| Formula | Case | Method | Remark | Result |
|---|---|---|---|---|
| amorphous 2:1:1 indium-gallium-zinc oxide | O atom (bonded to 3 In and 1 Ga; to 3 In, 1 Ga and 1 Zn without the defect; 3.53 Å from the defect) at an O vacancy holding two H (charge +2; as one H on metal and a hydroxyl; the missing O was bonded to 1 In, 2 Ga and 1 Zn; nearest metals Ga at 1.7 Å, Zn at 2.0 Å, In at 2.2 Å, Ga at 2.9 Å and In at 3.8 Å) | r2SCAN | such values missed their lab check; a learned potential made the glass | ¹⁷O QCC (C_Q) 2.19 MHz; ηQ 0.37 |
| an As vacancy with added H near the interface of Al2O3 on Ga-terminated GaAs(001) | 1.7 Å into the GaAs from interface 1, the upper cation-terminated (001) face of GaAs against Al2O3 | HSE06 | one site in one model; the passivant doesn't stay bonded at the defect; includes a wider rearrangement of the stack; its depth differs with its charge; this method missed its lab check | thermodynamic charge-state transition energy (+2/0) from the valence band top of GaAs 0.35 eV |
| polar orthorhombic (Pca21) HfO2 with S on 1.56% of the anion sites | stress-free, Hf32O63S cell | HSE06 | not checked against measurements | a-axis lattice parameter 5.262 Å; lattice constant b 5.054 Å; c 5.070 Å |
| the aqueous cleavage of the Ge-O bond of Ge(OH)-OGeOH (a cluster model of GeO) by water | 3 further explicit waters, in pure water, associative path | ωB97M-V/SMD//B3LYP-D4 | this method missed its lab check | electronic energy of the reactant complex relative to the isolated reactants -27.7 kJ mol⁻¹; electronic energy of formation of the first intermediate (adduct) from the isolated reactants -58.8 kJ mol⁻¹; relative electronic energy of TS2 (3 H transfers, separated reactants as zero) -22.5 kJ mol⁻¹; ΔEel(separated reactants → adduct IM2) -54.0 kJ mol⁻¹; electronic energy of the third transition state relative to the separated reactants (Ge-O forms and Ge-O breaks) -33.7 kJ/mol; electronic energy of the post-reaction complex with respect to the separated reactants -54.7 kJ mol⁻¹ |